Computed values

amorphous InGaZnO4 (cooled at 270 K/ps), O atom (bonded to 1 In, 1 Ga and 1 Zn; to 1 In, 1 Ga and 2 Zn without the defect; 3.78 Å from the defect) at interstitial H (charge -1; as a hydroxyl; nearest metals Ga at 2.5 Å, Ga at 2.6 Å, Zn at 2.6 Å, Ga at 2.8 Å and Zn at 2.9 Å) by r2SCAN meta-GGA (remark: not checked against measurements; a learned potential made the glass; it may ionize in a larger cell; metals trap two of the electrons, and in HSE06 such forms are almost never as stable as charge +1; without the cell's charged background, about 0.2 eV higher per unit of positive charge; with the core hole its sign may differ) → O 1s binding energy shift without final-state effects, relative to the O average in the defect-free film -0.14 eV, initial-state O 1s core-level binding energy shift relative to the same atom in the defect-free structure -0.23 eV